Computed values

## BaCaSn (space group Pnma), (101) surface
r2SCAN+rVV10 results
specific surface energy: 0.67 J/m2

## Sc4Ir7Ge6 (space group Im-3m), (111) surface
r2SCAN meta-GGA results
specific surface energy: 1.84 J/m2

## BaSrMgSi2O7 (space group P21)
r2SCAN meta-GGA results
bulk modulus K: 92 GPa

## MgVF5 (space group C2/c)
r2SCAN+U results
magnetization M: 0.00 μB per atom

## Fe9Ga (space group R-3m)
r2SCAN meta-GGA results
magnetization M: 2.30 μB per atom

## Mn2Fe7 (space group P-3m1)
r2SCAN meta-GGA results
magnetization M: 2.91 μB per atom

## CuHg2GaS4(102) slab (space group I-42m)
r2SCAN meta-GGA results
specific surface energy: 0.37 J/m2

## YVFe11 (space group Imm2)
r2SCAN+DMFT at 600 K with a fixed double counting results
magnetic-ion contribution to the states at the poorer edge of the DMFT gap (0 if there is no gap or a wide band sets it): 0.00 %
average long-lived magnetic moment of the Fe atoms from DMFT: 1.21 μB